First-principles data

Compound & Space group & System & Theory & Remark & Result \\
\hline
Zr$_{5}$Se$_{8}$ & R$\bar{3}$m & - & DFT (PBEsol) & - & atomic volume 22.8 Å³ per atom \\
palmierite-type strontium orthovanadate & - & Ga incorporated on the vanadium sublattice, on 1 of 4 sublattice sites & r2SCAN meta-GGA & - & total spin magnetic moment of the cell 2 μ_B; largest on-site spin moment 0.498 μ_B \\
Ca3YZr2N6 & C2/m & (010) surface, 15.1 Å film & r2SCAN+D3(BJ) & - & near-Fermi-level density of states (DOS, window half-width ≈ 0.2 eV) 0.451 states/eV per atom \\
Rb$_{2}$NaMnH$_{6}$(11$\bar{2}$0) & P$\bar{3}$m1 & 5.9 Å thick film & HSE06 hybrid DFT & - & electron affinity 1.34 eV \\
thallium(I) chloride (TlCl) & Fm$\bar{3}$m & (110) slab, 11.2 Å thick film & SCAN & - & electron affinity 3.19 eV \\
AlGaN2 & P3m1 & - & r2SCAN meta-GGA & - & computed largest eigenvalue gap in the neighborhood of the Fermi level 3.381 eV; computed HOMO-LUMO gap 3.381 eV \\
Hf$_{2}$NbS$_{3}$Te$_{3}$ & P3m1 & - & HSE06+D3(BJ) & - & near-Fermi-level density of states (DOS, window half-width ≈ 0.4 eV) 0.342 states/eV per atom \\
IrIn$_{2}$ & Fm$\bar{3}$m & - & r2SCAN-L & - & near-Fermi-level density of states (DOS, window half-width ≈ 0.4 eV) 0.454 states/eV per atom \\
chalcopyrite magnesium germanium arsenide & - & Si incorporated on the Ge sublattice, on 1 of 8 sublattice sites & vdW-DF & doubtful: it includes the strain energy of another functional's geometry & ΔE$_{sub}$ -0.17 eV \\
Pd$_{2}$SeS$_{3}$ & Pc & 2D form, 3-layer stack & EV93 & - & electron affinity 4.19 eV \\
CuBSSe & I2$_{1}$2$_{1}$2$_{1}$ & Ga incorporated on the B sublattice, on 1 of 10 sublattice sites & r2SCAN+rVV10 & - & ΔE$_{sub}$ -0.80 eV \\
Cu2Ti3O8 & C2/m & neutral Ti vacancy (site 1 of 2), 26-atom cell & WC & not the ground state & total spin magnetic moment of the cell 0.013 μ_B; largest on-site spin moment 0.002 μ_B \\